the RP-type layered perovskite Ca₃Zr₂O₇ (stress-free, space group Cmc21, the ideal Ruddlesden-Popper cell's axes a ≤ b) was studied in LDA (remark: this method missed its lab check), where its unit-cell dimension a equals 3.987 Å, its lattice parameter b equals 3.987 Å, its c lattice parameter equals 19.472 Å and its formula unit volume Vfu equals 154.68 Å^3.
a (001)-oriented ferroelectric BaTiO₃ film (P4mm) sandwiched between short-circuited TiC(001) electrodes (17 cation planes thick, ending in BaO, rock-salt TiC strained to fit the film, abrupt single-domain model) was studied in PBEsol with a finer k-mesh on r2SCAN+rVV10 geometries (remark: the same calculation in r2SCAN+rVV10 missed its lab check; the electrode is strained by up to 8.2%; carriers spilled into the film in r2SCAN+rVV10, so barriers and fields reflect a pinned band edge, not the interface; includes any change in the interface's bonding), where its electron barrier change ΔΦn upon polarization switching (away from the electrode minus toward it) equals -0.18 eV.